{"formula": "NaBiZrTiO₆", "sg": "Cm", "xc": "PBE0", "remark": "doubtful: it includes the strain energy of another functional's geometry", "ΔH_mix relative to NaBiTi₂O₆ (C2/m) and NaBiZr₂O₆ (C2/m) [meV/atom]": 2.131}